| Compound | Case | Theory | Remark | Shortest distance from the molecule's In to an inhibitor's H [Å] | Height of the precursor's In above the undisturbed layer's top heavy atom [Å] | Net Bader charge of the adsorbed molecule [e] |
|---|---|---|---|---|---|---|
| bare TiN(100) | trimethylindium adsorbed on a full inhibitor layer of butanethiol (bound by BuSH → C4H9S* + ½ H2; 5.6 per nm²), less one molecule per cell,, 1.78 nm² cell | r2SCAN+rVV10 | its electronic state is in doubt; the reference layer relaxed to a lower form | 2.85 | 1.8 | 0.01 |